Calculated properties

Task: estimate the r2SCAN result for neutral interstitial B in zirconium(III) bromide (space group P63/mcm, no. 193) (24-atom cell).
Answer: DOS within ~0.4 eV of EF 0.192 states/eV per atom

Task: estimate the r²SCAN+D3(BJ) result for In-site Cd (site 2 of 3) in GaIn3Te4 (space group P3m1, no. 156) (16.7% Cd).
Answer: unit-cell edge length a 4.254 Å, lattice constant c 17.34 Å, ⟨dNN⟩ (dopant site, 4-fold coordination) 2.787 Å and relative change in mean atomic volume -1.345 %

Task: estimate the PBEsol result for the (101) face of Fe2KAs2 (space group I4/mmm, no. 139) (3.6 Å film).
Answer: average nearest-neighbour interatomic distance 2.509 Å, geometric slab thickness excluding atomic radii 2.674 Å and shortest interatomic distance 2.302 Å

Task: estimate the LDA result for Si2CGe (space group Pmn21, no. 31).
Answer: atomic volume 14.5 Å³/atom

Task: estimate the PBEsol result for RuNbO4 (space group Cmmm).
Answer: atomic volume 11.0 Å³/atom

Q: What does PBEsol give for the (100) face of GaZr2 (space group I4/mcm, no. 140) (9.9 Å film)?
A: The average nearest-neighbour interatomic distance is 2.735 Å, the geometric slab thickness excluding atomic radii is 8.104 Å and the shortest interatomic distance is 2.694 Å.

Q: What does MACE-MPA-0 (machine-learned potential) give for the (101) surface of CuO (space group P42/mmc) (10.3 Å film)?
A: The γ_surf is 0.54 J m⁻².

Q: What does PBE give for the (11-20) surface of CaHfO2F2 (space group R3m) (5.6 Å film)?
A: The conduction band minimum below the vacuum level is 2.73 eV.

Task: estimate the r2SCAN result for the (010) face of Mo2Ti (space group Fmmm, no. 69) (11.4 Å film).
Answer: DOS within ~0.2 eV of EF 1.016 states/eV per atom

Task: estimate the PBE result for the (110) face of zinc blende beryllium telluride (17.8 Å film).
Answer: conduction band minimum below the vacuum level 3.62 eV

Task: estimate the PBEsol+D3(BJ) result for Zn8CdMgSe10 (space group Pm, no. 6).
Answer: hole eff. mass (directional harmonic avg.) 0.291 m₀

Q: What does PBE give for N-site C (site 2 of 2) in Sc2YN3 (space group Immm, no. 71) (16.7% C)?
A: The calculated electronic gap between occupied and empty levels is 0.000 eV.

Task: estimate the PBE+rVV10L result for the (010) face of C54 titanium digermanide (space group Fddd, no. 70) (8.7 Å film) (remark: doubtful: it includes the strain energy of another functional's geometry).
Answer: γ_surf 1.54 J m⁻²

Task: estimate the PBE result for a neutral N monovacancy in Cr2Ti4CN (space group P-3m1, no. 164) (32-atom cell).
Answer: mean radial shift ⟨Δr⟩ of the defect's first neighbours (negative if inward) 0.057 Å and largest displacement magnitude among host-lattice atoms 0.059 Å

Q: What does PBE give for Se-site I in Na3AsSe3 (space group P213, no. 198) (1 in 12) (remark: doubtful: it includes the strain energy of another functional's geometry)?
A: The energy of substitution is 0.00 eV.

Task: estimate the PBE+D3(BJ) result for the (11-20) face of Mg2PBr (space group R3m, no. 160) (16.9 Å film) (remark: doubtful: it includes the strain energy of another functional's geometry).
Answer: γ_surf 0.47 J m⁻²

Q: What does PBEsol give for Au3In (space group I4/mmm)?
A: The DOS within ~0.2 eV of EF is 0.304 states/eV per atom and the mean magnitude of the group velocity on the Fermi surface is 10.71 10⁵ m/s.

Q: What does PBE+D3 give for the (100) surface of KAgSb2S4 (space group C2) (10.2 Å film)?
A: The conduction band minimum below the vacuum level is 3.53 eV.

Task: estimate the PBEsol result for Sn2CdZnO6 (space group R3, no. 146).
Answer: conduction-band effective mass 0.18 m₀

Task: estimate the LDA result for the (001) face of Te11Se (space group C2, no. 5) (5.9 Å film).
Answer: conduction band minimum below the vacuum level 5.10 eV

Task: estimate the r2SCAN result for neutral interstitial O in AlIn5Sb6 (space group Pmm2, no. 25) (24-atom cell, from the pure elements).
Answer: defect formation enthalpy ΔHf -2.24 eV

Q: What does PBE give for a neutral C vacancy in Mg3CTe (space group Pm-3m) (40-atom cell, from the pure elements) (remark: doubtful: it includes the strain energy of another functional's geometry)?
A: The defect formation enthalpy ΔHf is 1.55 eV.

Q: What does PET-MAD-S 1.6 (machine-learned potential) give for C-site B in tantalum(IV) carbide (space group I4/mmm, no. 139) (under -1.6% of biaxial strain in the (001) plane, 1 in 16)?
A: The energy of substitution is -0.10 eV.

Q: What does r²SCAN+D3(BJ) give for Pt2TeS3 (space group P-3m1, no. 164)?
A: The atomic volume is 20.9 Å³/atom.